| Crystal | Method | Result |
|---|---|---|
| Σ17(530) Cu GB with S_Cu at the tight site | r²SCAN (VASP, on a learned potential's structure, coarse mesh) | segregation energy per defect -1.24 eV; boundary energy 0.42 J/m² |
| a Σ11(332) grain boundary in Rh, second form, with S in hole 1, in a 2-fold cell | PET-MAD (a learned potential, grain ang: 20, relaxed ang: 14) | segregation energy per defect -2.54 eV; excess volume 0.356 Å |
| Σ17(223) boundary in iridium decorated with H in interstitial void 2, C in interstitial void 3, N in place of the loosely packed atom and P in place of the tightly packed atom | LDA (VASP, on a learned potential's structure, mesh ang: 21) | segregation energy per defect -1.02 eV |
| a Σ3(112) grain boundary in W with H in hole 3 and P for its tight atom | r2SCAN | segregation energy per defect -0.54 eV; boundary energy -0.57 J/m²; excess volume 1.16 Å; specific resistance 1.453 fΩ m² |
| O-decorated Ru (10-11) grain boundary (interstitial site 2 + tight substitutional site) | r²SCAN (VASP, on a learned potential's structure, cutoff ev: 450, mesh ang: 32, semicore: True) | segregation energy per defect -1.81 eV; boundary energy -3.81 J/m² |
| H-doped W Σ7(123) grain boundary (interstitial site 2) | HSE06 (VASP, on a learned potential's structure, mesh ang: 19) | segregation energy per defect -0.9 eV; boundary energy 1.98 J/m² |
| Σ = 3 (111) boundary in molybdenum with S_Mo at the site of large free volume | r²SCAN (VASP, on a learned potential's structure, cutoff ev: 450, mesh ang: 32, semicore: True) | segregation energy per defect -2.56 eV |
| 3-fold supercell of the Σ11(113) copper grain boundary with carbon segregated to interstices 1 and 3 | r²SCAN (VASP, on a learned potential's structure, cutoff ev: 450, mesh ang: 32) | segregation energy per defect -0.67 eV; boundary energy -0.31 J/m² |
| P-doped Rh Σ11(113) GB (interstitial site 1) | r2SCAN | segregation energy per defect -0.96 eV; boundary energy -0.78 J/m²; excess volume 0.917 Å; specific resistance 0.506 fΩ m² |
| Σ5(310) tilt boundary in copper with carbon both occupying interstice 2 and replacing the large-volume host atom, and sulfur replacing the small-volume host atom | r2SCAN | segregation energy per defect -1.18 eV; boundary energy -1.85 J/m²; excess volume 2.00 Å |
| Cu Σ11(113) grain boundary with S at interstitial site 2 and O substituted at the tight site (2-fold supercell) | PET-MAD (a learned potential) | segregation energy per defect -0.26 eV; boundary energy -0.0400 J/m²; excess volume 1.26 Å |
| Cu Σ9(221) GB + C_i (site 1) + O_Cu (loose site) + S_Cu (tight site) | r²SCAN (VASP, on a learned potential's structure, cutoff ev: 450, mesh ang: 32) | segregation energy per defect -0.69 eV; boundary energy -0.85 J/m² |
| Σ5(310) grain boundary in Mo with C at interstitial site 1, O at interstitial site 2 and N substituted at the tight site | r2SCAN | segregation energy per defect -1.87 eV; excess volume 1.44 Å |
| Σ3 twist (110) copper grain boundary with a single Cu vacancy at the expanded site | r2SCAN | segregation energy per defect -0.0948 eV; boundary energy 1.461 J/m²; excess volume 0.512 Å; specific resistance 0.258 fΩ m² |
| Σ = 7 (123) CSL boundary in rhodium with H in interstice 1, S in interstice 3, the loose-site Rh atom replaced by H and the tight-site Rh atom replaced by P | r²SCAN+rVV10 (VASP, on a learned potential's structure, coarse mesh) | segregation energy per defect -0.91 eV |
| (10-15) ruthenium grain boundary decorated with an interstitial S atom in void 3 and a substitutional O atom on the dilated lattice site | r2SCAN | segregation energy per defect -1.54 eV; boundary energy 0.42 J/m²; excess volume 0.925 Å; specific resistance 0.849 fΩ m² |